First-principles data

With LDA (VWN), we obtain for TiMoS3Se (P3m1) a calculated E_gap of 0.00 eV. Calculations on Ta5Al2C3 (R-3m) with r²SCAN yield a calculated E_gap of 0.00 eV.